Calculated properties

Ba$_{4}$BrClN$_{2}$ in R$\bar{3}$m, No. 166 by r2SCAN+rVV10 -> average QTAIM charge of Ba 1.35 e, average QTAIM charge of N -1.86 e, average QTAIM charge of Br -0.82 e, average QTAIM charge of Cl -0.85 e
monoclinic Fe$_{2}$Li$_{3}$O$_{12}$P$_{3}$ by r2SCAN+U -> formation enthalpy -2.39 eV atom⁻¹
Na2BeSnCl6 in R3 by r2SCAN+rVV10 -> ΔE(VB1–VB2) 1.24 eV
C$_{8}$H$_{5}$BrO$_{3}$ in P2$_{1}$/c, No. 14 by r2SCAN+rVV10 -> EFG V$_{zz}$ (Br) 77.8 ×10²¹ V/m², electric field gradient asymmetry η at the bromine nucleus 0.09, Br quadrupolar coupling constant C$_{Q}$ (absolute value) 581 MHz, highest nuclear quadrupole resonance frequency of bromine 291 MHz
PSc$_{2}$ in Pnma, No. 62 by r²SCAN -> N_3d(E$_{F}$) of Sc in states/(eV·Sc atom) 0.86, N_3p(E$_{F}$) of P in states/(eV·P atom) 0.075
MgSb4Se7 in C2/m by r2SCAN+rVV10 shifted to the HSE06 gap -> static refractive index n(0) 4.09, ion-clamped dielectric constant 16.8, n at 589 nm 4.39, long-wavelength birefringence 1.032, Δn at 589 nm 0.754, direct-transition absorption onset at α = 1 × 10⁴ cm⁻¹ 0.97 eV
BaCe2Si2S8 in Cc by r2SCAN+rVV10 -> average QTAIM charge of Ba 1.53 e, average QTAIM charge of Ce 1.95 e, average QTAIM charge of Si 2.70 e, average QTAIM charge of S -1.35 e
Ge$_{3}$Pt$_{2}$RuSc$_{3}$ in Amm2, No. 38 by r²SCAN (remark: metallic, and in good metals electrons carry most of the heat) -> bulk modulus divided by modulus of rigidity 2.08, longitudinal speed of sound 5.27 km/s, shear wave velocity 2.85 km/s, Debye sound velocity v$_{D}$ 3.18 km/s, Θ$_{D}$ 371 K, κ$_{min}$ 0.93 W/m·K
Br$_{6}$H$_{8}$N$_{2}$Re in Fm$\bar{3}$m, No. 225 by r2SCAN+rVV10 -> N–H nearest-neighbor distance 1.03 Å, Re–Br nearest-neighbor distance 2.51 Å
C$_{9}$H$_{11}$Cd$_{2}$NO$_{13}$ in P$\bar{1}$, No. 2 by r2SCAN + spin-orbit coupling -> valence-band spin splitting Δ$_{v}$ 0.00 meV, valence-band spin-splitting constant 0.00 eV Å, SOC-induced conduction-band spin splitting 0.00 meV, spin-splitting parameter α of the conduction band 0.00 eV Å
Tl2NpO4 in I4/mmm by HSE06 -> calculated bandgap 2.80 eV
Hf2Zn3In3 in Pmmm by r²SCAN -> CIE L* 80, CIELAB a* 0.00, b* (CIELAB color) -1, CIELAB chroma 2